| compound | symmetry | method | remark | magnetic moment per atom [μ_B/atom] |
|---|---|---|---|---|
| PdGa | P213 | r2SCAN | - | 0.00 |
| AgAlTe2 | Pna21 | r2SCAN | - | 0.00 |
| NiCoSiO4 | Imma | r²SCAN+U | - | 0.00 |
| Tl$_{2}$PbMo$_{3}$Se$_{4}$ | P2$_{1}$/m | r2SCAN | - | 0.00 |
| molybdenum monoboride (MoB) | I4$_{1}$/amd | PBE | - | 0.00 |
| Li7CuGa2 | Imma | PBE | - | 0.00 |
| Na$_{4}$Cu$_{3}$Cr$_{6}$S$_{12}$ | P1 | r²SCAN+rVV10 | - | 0.76 |
| Li2Ga | Cmcm | r2SCAN | - | 0.00 |
| CuSiO2F2 | Imma | r²SCAN+rVV10 | - | 0.00 |
| ThTiSi | P4/nmm | r²SCAN+rVV10 | the magnetic order is undecided | 0.14 |
| ScMgB | P-3m1 | r2SCAN | - | 0.00 |
| ScZr$_{3}$Cl$_{4}$ | C2/m | r²SCAN+D4 | - | 0.00 |
| RbAu3S2 | P63/mmc | r²SCAN+rVV10 | - | 0.00 |
| ZrNbCo$_{4}$ | F-43m | PBEsol | - | 0.00 |
| HfZr$_{2}$Si$_{6}$ | Cmcm | r2SCAN | - | 0.00 |
| copper monoxide (CuO) | P4/mbm | r2SCAN | the magnetic order is undecided | 0.24 |
| TmRhIn | P-62m | PBE | 4f moments left out | 0.00 |
| Sc3Rh2PtSn3 | P-62m | r2SCAN | - | 0.00 |
| MnHfTe$_{3}$ | R-3 | r²SCAN+rVV10 | - | 0.00 |
| K$_{6}$HgS$_{4}$ | P6$_{3}$mc | HSEsol | - | 0.00 |
| Pd$_{2}$Sb | Cmc2$_{1}$ | r2SCAN | - | 0.00 |
| paramelaconite (Cu$_{4}$O$_{3}$) | - | PBE | - | 0.00 |
| Ta$_{3}$Fe$_{2}$OsSb$_{3}$ | Imm2 | PBE | - | 0.00 |
| Ba$_{3}$CaRu$_{2}$O$_{9}$ | P-3m1 | r2SCAN | - | 0.00 |